First-principles data

RPBE gives a single Ru adatom on fcc Co(100) a minimum adatom–Co distance at the TS of the lowest-barrier hop of 2.29 Å, a perpendicular height at the transition state for the most favourable hop, referenced to the clean surface's highest atom of 1.79 Å, a net Bader charge at the saddle point of the lowest-energy hopping path of -0.11 e and a Hirshfeld spin moment (absolute value) of the diffusing adatom at the top of the lowest hopping barrier of 2.23 Bohr magnetons.